DFT results

Calculations on Li7Cu in Cmmm with r2SCAN (remark: doubtful) yield a density of states within about 0.2 eV of the Fermi level of 0.348 states/eV per atom.